Q: What does PBEsol+D3(BJ) give for chalcopyrite cadmium tin phosphide [I-42d] (remark: doubtful: it includes the strain energy of another functional's geometry)?
A: The heat of formation is -0.03 eV atom⁻¹.
In experiments on it, the formation enthalpy is -89.8 kJ/mol.

Q: What does HSE06+D3(BJ) give for GeBiTe3 [R-3]?
A: The heat of formation is -0.17 eV atom⁻¹.

Task: estimate the r²SCAN result for AgKO2 [C2/c] ((001) biaxial strain, ε = +0.5%).
Answer: min. optical phonon freq. at Γ (imag. as negative) 97.62 1/cm, orientationally averaged electronic relative permittivity εr,∞ 3.747 and n∞ (orientational average) 1.936

Task: estimate the r²SCAN result for CdSiP2 [I-42d].
Answer: mass density 3.958 g/cm³, mean NN distance 2.332 Å, a 5.695 Å, unit-cell edge length c 10.47 Å and average distance between Si and its 4 nearest neighbours 2.253 Å
Experimentally, it has a density of 3.97 g/cm³ (298 K, pycnometry) and a = 5.678, c = 10.431 Å (chalcopyrite, 298 K).

Q: What does HSE give for In4IrCoSr2 [Amm2]?
A: The volume is 23.8 Å³ per atom.

Q: What does HSE give for MgGaTlSe2Te2 [C2] (+1.5% shear strain between [001] and [010])?
A: The theoretical bandgap energy is 1.26 eV.

Q: What does r²SCAN give for Zr4CN3 [R-3m]?
A: The min. optical phonon freq. at Γ (imag. as negative) is 121.3 1/cm.

Q: What does r²SCAN+SOC give for B20 AlPt [P213]?
A: The volume is 14.5 Å³ per atom.

Task: estimate the r²SCAN result for LaGaOSe2 [Aem2].
Answer: heat of formation -2.04 eV atom⁻¹

Q: What does GGA-PBEsol give for Al2Ga3InAs6 [Pmm2]?
A: The G_VRH is 38.41 GPa, the Young's modulus (Voigt–Reuss–Hill average) is 96.89 GPa, the Poisson's ratio from the Hill-averaged bulk and shear moduli is 0.261, the estimated Vickers hardness (empirical correlation) is 5.800 GPa and the longitudinal wave velocity of the polycrystalline aggregate is 4.952 km s⁻¹.

Q: What does HSE give for K4IClBr2 [I-4]?
A: The theoretical bandgap energy is 4.95 eV.

Q: What does DFT-LDA give for Ga4Re3MnSi4 [I4mm] (remark: doubtful: it includes the strain energy of another functional's geometry)?
A: The enthalpy of mixing ΔH_mix from the P4/nmm end members ReGaSi and MnGaSi is 18.54 meV per atom.

Q: What does r²SCAN give for CaNiSi2 [R3m]?
A: The electronic density of states near the Fermi level (within about 0.2 eV) is 0.307 states/eV per atom, the average vF is 5.289 10⁵ m/s, the direction-averaged Drude plasma frequency is 3.993 eV, the ab-plane unscreened plasma frequency is 4.438 eV, the free-carrier plasma energy in the c direction is 2.905 eV and the orientation-averaged ρλ product is 21.05 10⁻¹⁶ Ω m².

Q: What does HSE give for Ga3AgSr2 [P-6m2]?
A: The electronic density of states near the Fermi level (within about 0.2 eV) is 0.604 states/eV per atom.

Q: What does EAM (force field) give for CoAl3 [P63/mmc]?
A: The min. optical phonon freq. at Γ (imag. as negative) is 30.55 1/cm.

Task: estimate the r²SCAN result for ordered Cs0.2K0.6Na0.2H [Cm] (remark: doubtful).
Answer: hole eff. mass (directional harmonic avg.) 2.467 m_e

Q: What does r²SCAN give for MoLaN3 [Ama2] (remark: without LO-TO splitting)?
A: The top zone-centre optical mode is 927 1/cm.

Task: estimate the DFT-LDA result for rock-salt BaO [Fm-3m].
Answer: volume 20.4 Å³ per atom

Q: What does GGA-PBEsol give for ScB3N4 [Pm] (remark: doubtful)?
A: The orientationally averaged electronic relative permittivity εr,∞ is 7.257 and the n∞ (orientational average) is 2.694.

Q: What does WC give for PbZnP2 [I-42d]?
A: The volume is 23.8 Å³ per atom.

Task: estimate the PET-OMat-S (machine-learned potential) result for CuBSe2 [C2/m].
Answer: volume 19.0 Å³ per atom

Q: What does PET-OMAD-S (machine-learned potential) give for InSn2Au [P4/mmm] (remark: without LO-TO splitting)?
A: The top zone-centre optical mode is 120 1/cm.

Task: estimate the HSE result for calcium selenate [Pmn21] (remark: doubtful: it includes the strain energy of another functional's geometry).
Answer: heat of formation -1.71 eV atom⁻¹
In experiments on CaSeO4 (phase not stated), the formation enthalpy is -1120 kJ/mol.

Task: estimate the GGA-PBEsol result for Fe3Mn [Pm-3m] (remark: doubtful).
Answer: bulk modulus 320 GPa